When CB electrons in ordered CuInSe0.5S1.5 [C2, monoclinic] is calculated with r2SCAN + SOC (remark: The undoped crystal's own electrons and holes change the coefficient by 10 μV/K or more up to 10¹⁸ per cm³ at 600 K and up to 10¹⁹ at 900 K, and the second set's often at heavier doping and lower temperature too. Those values hang on the gap, and on giving electrons and holes the same relaxation time. r2SCAN usually makes a gap too narrow. HSE06 gives these bands a gap of 1.09 eV), the Seebeck coefficient S at T = 300 K and doping concentration 1e+18 cm⁻³ is -178 uV/K, the Seebeck coefficient S at T = 300 K and doping concentration 1e+19 cm⁻³ is -63 uV/K and the Seebeck coefficient S at T = 300 K and doping concentration 1e+20 cm⁻³ is -24 uV/K.
When holes in CaThBr6 [Pmma] is calculated with r2SCAN + SOC, the Seebeck coefficient S at T = 300 K and doping concentration 1e+18 cm⁻³ is 536 uV/K, the Seebeck coefficient S at T = 300 K and doping concentration 1e+19 cm⁻³ is 340 uV/K, the Seebeck coefficient S at T = 300 K and doping concentration 1e+20 cm⁻³ is 156 uV/K and the Seebeck coefficient S at T = 300 K and doping concentration 1e+21 cm⁻³ is 32 uV/K.
When CB electrons in AlAsSZn [R3m, rhombohedral] is calculated with HSE06 + SOC, the Seebeck coefficient S at T = 300 K and doping concentration 1e+18 cm⁻³ is -288 uV/K, the Seebeck coefficient S at T = 300 K and doping concentration 1e+19 cm⁻³ is -117 uV/K and the Seebeck coefficient S at T = 300 K and doping concentration 1e+20 cm⁻³ is -35 uV/K.
When holes in O6SrTeZr [P-31c, trigonal] is calculated with r2SCAN + SOC, the Seebeck coefficient S at T = 300 K and doping concentration 1e+18 cm⁻³ is 721 uV/K, the Seebeck coefficient S at T = 300 K and doping concentration 1e+19 cm⁻³ is 523 uV/K, the Seebeck coefficient S at T = 300 K and doping concentration 1e+20 cm⁻³ is 326 uV/K and the Seebeck coefficient S at T = 300 K and doping concentration 1e+21 cm⁻³ is 144 uV/K.
When holes in AlBa3P3 [Cmce, orthorhombic] is calculated with r2SCAN + SOC (remark: The undoped crystal's own electrons and holes change the coefficient by 10 μV/K or more up to 10¹⁸ per cm³ at 900 K, and the second set's often at heavier doping and lower temperature too. Those values hang on the gap, and on giving electrons and holes the same relaxation time. r2SCAN usually makes a gap too narrow. HSE06 gives these bands a gap of 1.31 eV), the Seebeck coefficient S at T = 300 K and doping concentration 1e+18 cm⁻³ is 582 uV/K, the Seebeck coefficient S at T = 300 K and doping concentration 1e+19 cm⁻³ is 385 uV/K, the Seebeck coefficient S at T = 300 K and doping concentration 1e+20 cm⁻³ is 196 uV/K and the Seebeck coefficient S at T = 300 K and doping concentration 1e+21 cm⁻³ is 62 uV/K.
When electrons in BaIr4S8 [C2/m] is calculated with r2SCAN + SOC (remark: The undoped crystal's own electrons and holes change the coefficient by 10 μV/K or more up to 10¹⁹ per cm³ at 900 K, and the second set's often at heavier doping and lower temperature too. Those values hang on the gap, and on giving electrons and holes the same relaxation time. r2SCAN usually makes a gap too narrow. HSE06 gives these bands a gap of 1.61 eV), the Seebeck coefficient S at T = 300 K and doping concentration 1e+18 cm⁻³ is -615 uV/K, the Seebeck coefficient S at T = 300 K and doping concentration 1e+19 cm⁻³ is -417 uV/K, the Seebeck coefficient S at T = 300 K and doping concentration 1e+20 cm⁻³ is -223 uV/K and the Seebeck coefficient S at T = 300 K and doping concentration 1e+21 cm⁻³ is -81 uV/K.
We ran HSE06 + SOC on holes in In2O5Sr2 [C2/m, monoclinic] and found that its Seebeck coefficient S at T = 300 K and doping concentration 1e+18 cm⁻³ is 652 uV/K, its Seebeck coefficient S at T = 300 K and doping concentration 1e+19 cm⁻³ is 454 uV/K, its Seebeck coefficient S at T = 300 K and doping concentration 1e+20 cm⁻³ is 258 uV/K and its Seebeck coefficient S at T = 300 K and doping concentration 1e+21 cm⁻³ is 93 uV/K.
When CB electrons in CsGaHO10P3 [C2, monoclinic] is calculated with HSE06 + SOC, the Seebeck coefficient S at T = 300 K and doping concentration 1e+18 cm⁻³ is -400 uV/K, the Seebeck coefficient S at T = 300 K and doping concentration 1e+19 cm⁻³ is -210 uV/K and the Seebeck coefficient S at T = 300 K and doping concentration 1e+20 cm⁻³ is -66 uV/K.
When CB electrons in monoclinic terbium oxyhydroxide is calculated with r2SCAN + SOC, the Seebeck coefficient S at T = 300 K and doping concentration 1e+18 cm⁻³ is -396 uV/K, the Seebeck coefficient S at T = 300 K and doping concentration 1e+19 cm⁻³ is -206 uV/K, the Seebeck coefficient S at T = 300 K and doping concentration 1e+20 cm⁻³ is -66 uV/K and the Seebeck coefficient S at T = 300 K and doping concentration 1e+21 cm⁻³ is -34 uV/K.
When electrons in CuP4N7 [Pmn21] is calculated with r2SCAN + SOC, the Seebeck coefficient S at T = 300 K and doping concentration 1e+18 cm⁻³ is -675 uV/K, the Seebeck coefficient S at T = 300 K and doping concentration 1e+19 cm⁻³ is -477 uV/K, the Seebeck coefficient S at T = 300 K and doping concentration 1e+20 cm⁻³ is -284 uV/K and the Seebeck coefficient S at T = 300 K and doping concentration 1e+21 cm⁻³ is -116 uV/K.
We ran r2SCAN + SOC on electrons in chalcopyrite MgSiP2 [I-42d] and found that its Seebeck coefficient S at T = 300 K and doping concentration 1e+18 cm⁻³ is -360 uV/K, its Seebeck coefficient S at T = 300 K and doping concentration 1e+19 cm⁻³ is -174 uV/K and its Seebeck coefficient S at T = 300 K and doping concentration 1e+20 cm⁻³ is -51 uV/K.
We ran HSE06 + SOC on holes in orthorhombic yttrium fluoride (remark: The holes are so heavy that they may hop rather than move in bands, which the calculation assumes) and found that its Seebeck coefficient S at T = 300 K and doping concentration 1e+18 cm⁻³ is 823 uV/K, its Seebeck coefficient S at T = 300 K and doping concentration 1e+19 cm⁻³ is 624 uV/K, its Seebeck coefficient S at T = 300 K and doping concentration 1e+20 cm⁻³ is 426 uV/K and its Seebeck coefficient S at T = 300 K and doping concentration 1e+21 cm⁻³ is 232 uV/K.
We ran r2SCAN + SOC on holes in SrAg2Te2 [P-3m1] and found that its Seebeck coefficient S at T = 300 K and doping concentration 1e+18 cm⁻³ is 374 uV/K, its Seebeck coefficient S at T = 300 K and doping concentration 1e+19 cm⁻³ is 203 uV/K, its Seebeck coefficient S at T = 300 K and doping concentration 1e+20 cm⁻³ is 107 uV/K and its Seebeck coefficient S at T = 300 K and doping concentration 1e+21 cm⁻³ is 30 uV/K.
When CB electrons in low albite (AlNaO8Si3) is calculated with r2SCAN + SOC, the Seebeck coefficient S at T = 300 K and doping concentration 1e+18 cm⁻³ is -402 uV/K, the Seebeck coefficient S at T = 300 K and doping concentration 1e+19 cm⁻³ is -212 uV/K and the Seebeck coefficient S at T = 300 K and doping concentration 1e+20 cm⁻³ is -68 uV/K.
We ran r2SCAN + SOC on electrons in Cd2SeS [P3m1] and found that its Seebeck coefficient S at T = 300 K and doping concentration 1e+18 cm⁻³ is -238 uV/K, its Seebeck coefficient S at T = 300 K and doping concentration 1e+19 cm⁻³ is -85 uV/K and its Seebeck coefficient S at T = 300 K and doping concentration 1e+20 cm⁻³ is -24 uV/K.
When holes in OPSbSr4 [I4mm, tetragonal] is calculated with r2SCAN + SOC, the Seebeck coefficient S at T = 300 K and doping concentration 1e+18 cm⁻³ is 486 uV/K, the Seebeck coefficient S at T = 300 K and doping concentration 1e+19 cm⁻³ is 289 uV/K, the Seebeck coefficient S at T = 300 K and doping concentration 1e+20 cm⁻³ is 109 uV/K and the Seebeck coefficient S at T = 300 K and doping concentration 1e+21 cm⁻³ is 37 uV/K.
When holes in calcium peroxide [Immm, orthorhombic] is calculated with r2SCAN + SOC, the Seebeck coefficient S at T = 300 K and doping concentration 1e+18 cm⁻³ is 605 uV/K, the Seebeck coefficient S at T = 300 K and doping concentration 1e+19 cm⁻³ is 407 uV/K, the Seebeck coefficient S at T = 300 K and doping concentration 1e+20 cm⁻³ is 217 uV/K and the Seebeck coefficient S at T = 300 K and doping concentration 1e+21 cm⁻³ is 76 uV/K.
When holes in titanium disulfide [R-3m, rhombohedral] is calculated with r2SCAN + SOC (remark: The undoped crystal's own electrons and holes change the coefficient by 10 μV/K or more up to 10¹⁹ per cm³ at 300 K, up to 10²⁰ at 600 K and up to 10²⁰ at 900 K, and the second set's often at heavier doping and lower temperature too. Those values hang on the gap, and on giving electrons and holes the same relaxation time. r2SCAN usually makes a gap too narrow. HSE06 gives these bands a gap of 0.61 eV), the Seebeck coefficient S at T = 300 K and doping concentration 1e+18 cm⁻³ is 188 uV/K, the Seebeck coefficient S at T = 300 K and doping concentration 1e+19 cm⁻³ is 226 uV/K, the Seebeck coefficient S at T = 300 K and doping concentration 1e+20 cm⁻³ is 104 uV/K and the Seebeck coefficient S at T = 300 K and doping concentration 1e+21 cm⁻³ is 36 uV/K.
We ran r2SCAN + SOC on CB electrons in CaH6IrNa [F-43m, cubic] and found that its Seebeck coefficient S at T = 300 K and doping concentration 1e+18 cm⁻³ is -509 uV/K, its Seebeck coefficient S at T = 300 K and doping concentration 1e+19 cm⁻³ is -312 uV/K, its Seebeck coefficient S at T = 300 K and doping concentration 1e+20 cm⁻³ is -134 uV/K and its Seebeck coefficient S at T = 300 K and doping concentration 1e+21 cm⁻³ is -35 uV/K.
When CB electrons in Ag2S3Si [Cmc21, orthorhombic] is calculated with r2SCAN + SOC, the Seebeck coefficient S at T = 300 K and doping concentration 1e+18 cm⁻³ is -319 uV/K, the Seebeck coefficient S at T = 300 K and doping concentration 1e+19 cm⁻³ is -141 uV/K and the Seebeck coefficient S at T = 300 K and doping concentration 1e+20 cm⁻³ is -39 uV/K.
We ran r2SCAN + SOC on electrons in γ-InSe [R3m] and found that its Seebeck coefficient S at T = 300 K and doping concentration 1e+18 cm⁻³ is -228 uV/K, its Seebeck coefficient S at T = 300 K and doping concentration 1e+19 cm⁻³ is -79 uV/K and its Seebeck coefficient S at T = 300 K and doping concentration 1e+20 cm⁻³ is -22 uV/K.
We ran r2SCAN + SOC on holes in Se2Te [R-3m, rhombohedral] (remark: The undoped crystal's own electrons and holes change the coefficient by 10 μV/K or more up to 10¹⁹ per cm³ at 300 K, up to 10²⁰ at 600 K and up to 10²⁰ at 900 K, and the second set's often at heavier doping and lower temperature too. Those values, of which some even have their sign reversed, hang on the gap, and on giving electrons and holes the same relaxation time. r2SCAN usually makes a gap too narrow. HSE06 gives these bands a gap of 0.32 eV) and found that its Seebeck coefficient S at T = 300 K and doping concentration 1e+18 cm⁻³ is 172 uV/K, its Seebeck coefficient S at T = 300 K and doping concentration 1e+19 cm⁻³ is 376 uV/K, its Seebeck coefficient S at T = 300 K and doping concentration 1e+20 cm⁻³ is 191 uV/K and its Seebeck coefficient S at T = 300 K and doping concentration 1e+21 cm⁻³ is 44 uV/K.
We ran hybrid DFT (HSE06) on holes in KPrPdO3 [C2/m] and found that its Seebeck coefficient S at T = 300 K and doping concentration 1e+18 cm⁻³ is 751 uV/K, its Seebeck coefficient S at T = 300 K and doping concentration 1e+19 cm⁻³ is 552 uV/K, its Seebeck coefficient S at T = 300 K and doping concentration 1e+20 cm⁻³ is 354 uV/K and its Seebeck coefficient S at T = 300 K and doping concentration 1e+21 cm⁻³ is 152 uV/K.
We ran HSE06 + SOC on electrons in SrMgSi [Pnma] and found that its Seebeck coefficient S at T = 300 K and doping concentration 1e+18 cm⁻³ is -400 uV/K, its Seebeck coefficient S at T = 300 K and doping concentration 1e+19 cm⁻³ is -208 uV/K, its Seebeck coefficient S at T = 300 K and doping concentration 1e+20 cm⁻³ is -74 uV/K and its Seebeck coefficient S at T = 300 K and doping concentration 1e+21 cm⁻³ is -48 uV/K.
We ran HSE06 + SOC on CB electrons in lutetia [Ia-3, cubic] and found that its Seebeck coefficient S at T = 300 K and doping concentration 1e+18 cm⁻³ is -385 uV/K, its Seebeck coefficient S at T = 300 K and doping concentration 1e+19 cm⁻³ is -196 uV/K and its Seebeck coefficient S at T = 300 K and doping concentration 1e+20 cm⁻³ is -60 uV/K.
When CB electrons in monetite (calcium hydrogen phosphate) [P1, triclinic] is calculated with HSE06 + SOC, the Seebeck coefficient S at T = 300 K and doping concentration 1e+18 cm⁻³ is -407 uV/K, the Seebeck coefficient S at T = 300 K and doping concentration 1e+19 cm⁻³ is -216 uV/K and the Seebeck coefficient S at T = 300 K and doping concentration 1e+20 cm⁻³ is -71 uV/K.
We ran HSE06 + SOC on electrons in TiPtSi [Pnma] and found that its Seebeck coefficient S at T = 300 K and doping concentration 1e+18 cm⁻³ is 24 uV/K, its Seebeck coefficient S at T = 300 K and doping concentration 1e+19 cm⁻³ is 21 uV/K, its Seebeck coefficient S at T = 300 K and doping concentration 1e+20 cm⁻³ is -4 uV/K and its Seebeck coefficient S at T = 300 K and doping concentration 1e+21 cm⁻³ is -21 uV/K.
When holes in Ca3PN [Pm-3m] is calculated with r2SCAN + SOC, the Seebeck coefficient S at T = 300 K and doping concentration 1e+18 cm⁻³ is 462 uV/K, the Seebeck coefficient S at T = 300 K and doping concentration 1e+19 cm⁻³ is 271 uV/K, the Seebeck coefficient S at T = 300 K and doping concentration 1e+20 cm⁻³ is 110 uV/K and the Seebeck coefficient S at T = 300 K and doping concentration 1e+21 cm⁻³ is 31 uV/K.
When holes in indium titanate [Pnma, orthorhombic] is calculated with HSE06 + SOC (remark: The holes are so heavy that they may hop rather than move in bands, which the calculation assumes), the Seebeck coefficient S at T = 300 K and doping concentration 1e+18 cm⁻³ is 782 uV/K, the Seebeck coefficient S at T = 300 K and doping concentration 1e+19 cm⁻³ is 583 uV/K, the Seebeck coefficient S at T = 300 K and doping concentration 1e+20 cm⁻³ is 385 uV/K and the Seebeck coefficient S at T = 300 K and doping concentration 1e+21 cm⁻³ is 189 uV/K.
When CB electrons in Bi3InS6 [Cmc21, orthorhombic] is calculated with r2SCAN + SOC (remark: The undoped crystal's own electrons and holes change the coefficient by 10 μV/K or more up to 10¹⁸ per cm³ at 900 K, and the second set's often at heavier doping and lower temperature too. Those values hang on the gap, and on giving electrons and holes the same relaxation time. r2SCAN usually makes a gap too narrow. HSE06 gives these bands a gap of 1.46 eV), the Seebeck coefficient S at T = 300 K and doping concentration 1e+18 cm⁻³ is -560 uV/K, the Seebeck coefficient S at T = 300 K and doping concentration 1e+19 cm⁻³ is -364 uV/K, the Seebeck coefficient S at T = 300 K and doping concentration 1e+20 cm⁻³ is -182 uV/K and the Seebeck coefficient S at T = 300 K and doping concentration 1e+21 cm⁻³ is -50 uV/K.
We ran r2SCAN + SOC on CB electrons in ordered Sn0.75Ge0.25O2 [Immm, orthorhombic] and found that its Seebeck coefficient S at T = 300 K and doping concentration 1e+18 cm⁻³ is -302 uV/K, its Seebeck coefficient S at T = 300 K and doping concentration 1e+19 cm⁻³ is -127 uV/K and its Seebeck coefficient S at T = 300 K and doping concentration 1e+20 cm⁻³ is -33 uV/K.
We ran r2SCAN + SOC on electrons in β-Sn2P2O7 [P-1] and found that its Seebeck coefficient S at T = 300 K and doping concentration 1e+18 cm⁻³ is -480 uV/K, its Seebeck coefficient S at T = 300 K and doping concentration 1e+19 cm⁻³ is -285 uV/K, its Seebeck coefficient S at T = 300 K and doping concentration 1e+20 cm⁻³ is -118 uV/K and its Seebeck coefficient S at T = 300 K and doping concentration 1e+21 cm⁻³ is 8 uV/K.